Calculated properties

Formula & Symmetry & System & Method & Remark & Result \\
\hline
Co6Hf2Si6Zr & Fmmm, #69 & Bi_Si center (site 2 of 2), 1 of 18 replaced & MS1 & - & density of states within about 0.4 eV of the Fermi level 0.442 states/eV per atom \\
Sb5Ti10Zn & C2, #5 & neutral Ti_Sb center (next to 10 Ti), 32 atoms per supercell, pure elements as reference & DFT-HSE06 & doubtful: it includes the strain energy of another functional's geometry & formation energy 2.2 eV \\
AuBiSe3Sr & P21/m, #11 & neutral V_Se center (next to 2 Bi, 2 Se and 3 Sr), 24 atoms per supercell & DFT-HSE06 & - & theoretical gap between filled and empty levels 0.000 eV \\
Co2IrNi & I-4m2, #119 & neutral V_Ir center, 32 atoms per supercell & DFT-r2SCAN & - & mean outward shift of the defect site's first shell of neighbours -0.036 Å; largest shift of a host atom 0.058 Å \\
beta-O7Si2Yb2 & - & N_O center (site 1 of 3), 4.76% N-doped & DFT (LDA) & - & density of states within about 0.4 eV of the Fermi level 0.165 states/eV per atom \\
La2Ni3AgSi4 & P-4m2 & neutral Ag interstitial, 30-atom cell, from the pure elements & DFT-PBEsol & - & formation energy 2.0 eV \\
HgZn2Se3 & Cc & (010) surface, 6.2 Å film & DFT-r2SCAN & - & surface energy 0.3 J/m2 \\
F11NaVZr2 & C2/m, #12 & O_F center (site 4 of 5), 1 of 22 replaced & DFT-r2SCAN & - & substitution energy 1.7 eV \\
delafossite AgAlO2 (10-10) surface & R-3m, #166 & 5.0 Å thin film & DFT-HSE06 & doubtful & work function 5.2 eV \\
Mg2VO4 & Fd-3m & P substituting for O, 1 in 16 & DFT-PBEsol & - & density of states within about 0.4 eV of the Fermi level 0.294 states/eV per atom; spin polarisation near the Fermi level 95.81 %; net spin moment of the cell 3 μB; largest spin moment on one atom 0.955 μB \\
In3NPSb & Cm & neutral P-on-N antisite (site 2 of 2), 36-atom cell & DFT-r2SCAN & - & density of states within about 0.4 eV of the Fermi level 0.112 states/eV per atom \\
AgNCO & P21/m & Ge substituting for O, 1 in 8 & RS-DDH & doubtful & theoretical widest gap near the Fermi level 2.055 eV \\
Cu3InO6 & C2/m, #12 & - & PBEsol+DMFT & - & largest lasting moment of a d shell in the paramagnet 0.434 μB; largest instantaneous moment of a d shell 1.023 μB \\
As2In4NP & P-42m, #111 & - & DFT-r2SCAN & - & density of states within about 0.4 eV of the Fermi level 0.138 states/eV per atom \\
AsBiCa2Cd (100) surface & Cmc21, #36 & 8.9 Å thin film & DFT-HSE06 & - & electron affinity 3.3 eV \\
Fe10GaSn5 & Immm, #71 & - & DFT-PBEsol & - & net magnetic moment 1.3 μB/atom \\
AgPt12Zn3 & P4/mmm, #123 & neutral V_Pt center (site 4 of 5), 32 atoms per supercell, pure elements as reference & DFT-r2SCAN & - & formation energy 0.9 eV \\
ordered Hf0.5Zr2.5PAs & Cm, #8 & - & DFT-PBEsol & - & volume 20 Å³/atom \\
BaCa6 (10-10) surface & R-3, #148 & 9.5 Å thin film & DFT-PBEsol & - & surface energy 0.5 J/m2 \\
CoCu10PdPt2 & Pm, #6 & - & OFR2 & doubtful: it includes the strain energy of another functional's geometry & energy of mixing from CoPtCu5 and PdPtCu5 in the R3m structure 4.447 meV/atom \\
CuMgP & P4/nmm, #129 & - & DFT-PBEsol & - & formation energy -0.4 eV/atom \\
Ba5Bi2O2 & P4/mmm, #123 & neutral H_i center, 36 atoms per supercell, pure elements as reference & DFT-HSE06 & doubtful: it includes the strain energy of another functional's geometry & formation energy 0.2 eV \\
As2Ge2Sr & R-3m, #166 & two-dimensional (2D) nanosheet, N = 2 layers & DFT (LDA) & - & electron affinity 4.1 eV \\
Cl2Li (100) surface & P-1, #2 & 7.0 Å thin film & DFT-r2SCAN & - & electron affinity 4.3 eV \\
Co3CuRu (11-20) surface & R3m, #160 & 7.6 Å thin film & DFT-r2SCAN & - & density of states within about 0.2 eV of the Fermi level 0.828 states/eV per atom; spin polarisation near the Fermi level -42.95 %; largest spin moment on one atom 2.020 μB \\
Cu2In (001) surface & Cmcm, #63 & 6.4 Å thin film & DFT-r2SCAN & - & surface energy 1.0 J/m2 \\
Ca2F2S & - & (11-20)-cut slab, thickness: approx. 10 Å, indexing: ordered cell, substitution: Sr for outermost Ca & DFT-HSE06 & - & ionization energy 4.6 eV \\
AsGeY2 & - & (010)-cut slab, thickness ≈ 11 Å, indices referred to the ordered cell & DFT-r2SCAN & - & density of states within about 0.2 eV of the Fermi level 0.387 states/eV per atom \\
SrPd2Ga & P63/mmc & (10-10) surface, 11.3 Å film & DFT-PBEsol & - & density of states within about 0.2 eV of the Fermi level 0.527 states/eV per atom \\
AlCu4GaScTi & P4/mmm, #123 & Ge_Al center, 1 of 4 replaced & DFT-PBEsol & - & density of states within about 0.4 eV of the Fermi level 0.320 states/eV per atom \\
MoS10Ta2W2 & Cm, #8 & two-dimensional (2D) nanosheet, 1L & rVV10 & - & ionization energy 5.9 eV \\
Nb2CoNi3 & P63/mmc & (10-10) surface, 12.3 Å film & SevenNet-l3i5 (machine-learned potential) & - & surface energy 1.8 J/m2 \\